DFT results

rev-vdW-DF2 predicts that Ru(OH) adsorbed on the Al-terminated RuAl(100) surface has a minimum adsorbate–surface Ru–Al distance of 2.47 Å, a shortest bond between an Ru atom of the adsorbate and an Ru atom of the surface of 3.07 Å, a ruthenium–oxygen bond length in the adsorbate of 1.91 Å and an oxygen–hydrogen bond length in the adsorbate of 0.97 Å.